Computed values

With the study of a magnetic slab (r²SCAN), we obtain for trigonal Mn2LiSi2Te6 (P312) a rise of the most magnetic element's moment at the face of -0.13 μB.

Calculations on inverse Heusler Mn2CoSi (F-43m) with the study of a magnetic slab (r²SCAN) yield a rise of the most magnetic element's moment at the face of 1.32 μB.

Calculations on orthorhombic Co6Mn5Si (Immm) with the study of a magnetic slab (r²SCAN) yield a rise of the most magnetic element's moment at the face of 0.55 μB.